Simulation summary

* ordered MgIn0.5Ga2.5 in Pbam: r²SCAN formation energy -0.03 eV per atom
* Y2RhPtSi4 (yttrium rhodium platinum silicide) in Amm2: r²SCAN shear elastic modulus 52.6 GPa, elastic modulus 140 GPa, Poisson ratio 0.33, ρ_calc 6.83 g/cm3, K 133 GPa, A^U 0.21
* K3WCl2F6 in P-3m1: r²SCAN+U average volume per atom 20.0 Å³/atom
* SrSiP2 in C2/c: r²SCAN shifted to the HSE06 gap long-wavelength refractive index 2.82, optical permittivity ε_opt 7.93, 589 nm refractive index 3.12, optical birefringence (λ → ∞) 0.020, birefringence value (Δn) at λ = 589 nm 0.041, direct-transition absorption onset at α = 1 × 10⁴ cm⁻¹ 2.26 eV
* intermetallic Sc5Pd2Bi in I4/mcm: r²SCAN calculated band gap with SOC 0.00 eV
* CuRhF6 (copper rhodium fluoride) in R-3: r²SCAN shear elastic modulus 38.2 GPa, elastic modulus 93.0 GPa, Poisson ratio 0.22, ρ_calc 5.09 g/cm3, K 51.8 GPa, A^U 2.0
* intermetallic BaRhZnGa in R3m: r²SCAN shear elastic modulus 20.2 GPa, elastic modulus 54.6 GPa, Poisson ratio 0.35, ρ_calc 6.52 g/cm3, K 59.3 GPa, A^U 2.4
* TiNi15Si4 (titanium nickel silicide) in P4/mmm: r²SCAN hyperbolic window width 0.00 eV, mean imaginary part of the interband dielectric function from 800 to 2500 nm 54
* Zr4IrPd3 in Pm: r²SCAN distance between the nearest zirconium and iridium atoms 2.71 Å, distance between the nearest zirconium and palladium atoms 2.74 Å
* Ti6SnSb (titanium tin antimonide) in Pm-3: r²SCAN spectral reflectance R(λ) at 450 nm 48 %, spectral reflectance R(λ) at 550 nm 55 %, spectral reflectance R(λ) at 633 nm 56 %, spectral reflectance R(λ) at 650 nm 57 %
* intermetallic Zr2Zn15Al2 in R-3m: r²SCAN minimum Zn–Zn interatomic distance 2.46 Å, minimum Al–Al interatomic distance 2.63 Å, distance between the nearest zirconium and aluminum atoms 3.00 Å
* MgCa2TeO6 in C2/m: r²SCAN formation energy -2.53 eV per atom